According to PBEsol, monoclinic MgCdZn2Se4 (magnesium cadmium zinc selenide) (space group Pm, #6) has a transverse speed of sound in a polycrystal of 2.031 km/s and an elastic Debye temperature of 233.0 K.